## ThCoAu [P63/mmc]
LDA results
remark: doubtful: it includes the strain energy of another functional's geometry
alloy formation enthalpy from the P6/mmm parent compounds ThAu2 and ThCo2: 220.0 meV/atom